Calculated properties

Within TPSSh, K2BaTa2O7 (space group I4/mmm, no. 139) (at 4 gigapascals) is found to have a theoretical Eg of 3.04 eV.
Within GGA-PBEsol, ZnBeSe2 (space group I-42d) is found to have a lowest ω_opt(Γ) (< 0 if imaginary) of 84.78 cm⁻¹, an average ε∞ of 6.725, a zero-frequency electronic refractive index (directional average) of 2.593 and a birefringence Δn (ne − no) of -0.037.